First-principles data

compound & symmetry & functional & transverse speed of sound in a polycrystal [km/s] & elastic Debye temperature [K] \\
\hline
W₃Zn₂CdAl₆ & Fmmm, No. 69 & PET-OMat-S (machine-learned potential) & 3.459 & 456.2 \\